Computed values

- rhombohedral cobalt hexafluorozirconate: r2SCAN+U specific isochoric heat capacity cv at T = 298 K 0.640 kJ/(kg K)